First-principles data

compound; symmetry; theory; ΔEf [eV/atom]
Mg₂Al; P6₃/mmc; r2SCAN+rVV10; 0.1
Ac₂SH₄; R3̄m; TM; -1.1